Computed values

InGaPAs [R3m] by PBE -> formation energy -0.30 eV/atom
Sr3MgFe2O6 [P4/mmm] by LDA -> formation energy -2.42 eV/atom
SiSn [P6₃/mmc] by PBEsol -> formation energy 0.32 eV/atom
Ni₂Cu₃Al [Pm] by PET-OMat-S (machine-learned potential) -> formation energy -0.06 eV/atom
ZrSi2C3 [P3m1] by LDA (remark: doubtful: it includes the strain energy of another functional's geometry) -> formation energy -0.08 eV/atom
Ag₃AuCu₂Sn₂ [Amm2] by PBEsol -> formation energy -0.01 eV/atom
Fe₃Ni₂ [I4/mmm] by PET-OMat-S (machine-learned potential) -> formation energy 0.05 eV/atom
HfMoS₄, 2D form by LDA -> formation energy -1.14 eV/atom
K₅Cl₄Br [R3̄m] by BLYP (remark: doubtful: it includes the strain energy of another functional's geometry) -> formation energy -2.01 eV/atom
InTaSe4 [P2/m] by PBE+D3(BJ) -> formation energy -0.53 eV/atom
Be3InPBi2 [P-6m2] by PBE -> formation energy 0.18 eV/atom
Cs₂InCuO₂ [C2/m] by r2SCAN -> formation energy -0.87 eV/atom
Sc2Ru3Co3C2 [P-4m2] by revPBE -> formation energy -0.29 eV/atom
Mn₇CrP₂As₄ [Cm] by PBE -> formation energy -0.29 eV/atom
lithium potassium sulphate [P6₃] by PBEsol+D3 -> formation energy -2.02 eV/atom
Pb₂TiSnO₆ [Pmm2] by TPSS (remark: doubtful: it includes the strain energy of another functional's geometry) -> formation energy -1.93 eV/atom
NbTiReWS₈ [Pmm2] by r2SCAN+rVV10 (remark: doubtful: it includes the strain energy of another functional's geometry) -> formation energy -1.01 eV/atom
Tm₂CoAl₂Ge₄ [Cmce] by PBE -> formation energy -0.46 eV/atom
Ag3Zn3Ga2 [Pmm2] by PET-OMat-S (machine-learned potential) -> formation energy -0.02 eV/atom
CuBiO₂ [P4mm] by r2SCAN -> formation energy -0.76 eV/atom
CdSnSbBi [R3m] by PW91 (remark: doubtful: it includes the strain energy of another functional's geometry) -> formation energy 0.04 eV/atom
MgZrAs₂ [R3̄m] by PBE -> formation energy -0.78 eV/atom
Ni2HgSe3 [P-3m1] by optB86b-vdW (remark: doubtful: it includes the strain energy of another functional's geometry) -> formation energy -0.29 eV/atom
TiCrCSi [R3m] by PBEsol -> formation energy -0.47 eV/atom